First-principles data

| compound | symmetry | system | method | smallest-magnitude principal value of the ¹³C hyperfine tensor [MHz] | middle principal component of the carbon-13 HFC tensor (ordered by magnitude) [MHz] | A(¹³C) principal value (largest in magnitude) [MHz] | core-polarization correction to the ¹³C Fermi-contact hyperfine coupling [MHz] |
|---|---|---|---|---|---|---|---|
| 4H-SiC | P63mc | P on Si's site next to interstitial C, 4H polytype, charge +1, spin 1, on the hexagonal site of Si, about Cs symmetry, nucleus: C with 4 Si at 1.85 to 1.89 Å, 2.73 Å from the atom with the most spin, mean of 2 alike | HSE06 | 13.5 | 13.6 | 19.5 | -1.46 |